clean NiSi(010) (Pnma setting, b the shortest axis), surface Si atom (bonded to 4 Ni and Si, and to W of the adsorbate; level with the adsorbate-free surface's top heavy atom) beside reacted WCl5 (split into Cl4W (on Ni and Si) and Cl (on Si)), areal coverage of 0.89 per square nanometer; r²SCAN+rVV10 (remark: the thin slab distorts; the surface is metastable, as it has a lower form; other products may be lower); minimum Si–Ni bond length: 2.34 Å; max. Si-Ni bond distance: 2.61 Å; length of the Si–Si bond: 2.46 Å; r(Si_surf–W_ads): 2.40 Å